With r2SCAN, we obtain for MnVO₄ in Cmcm, #63 a total magnetic moment per atom of 0.67 μ_B/atom.

Calculations on the (001) surface plane of diiron arsenide (Fe₂As) in P4/nmm, #129 (film thickness 5.8 Å) with revPBE yield a total magnetic moment per atom of 1.29 μ_B/atom.

With PBEsol, we obtain for a (001)-oriented slab of RhCo₂ (parent-cubic {110} orientation, thickness of about 12 Å, with replacement of the outermost cobalt by platinum) a total magnetic moment per atom of 0.94 μ_B/atom.

Calculations on Co₃Ag₃Sn₂ in Pmm2, #25 with PBEsol yield a total magnetic moment per atom of 0.50 μ_B/atom.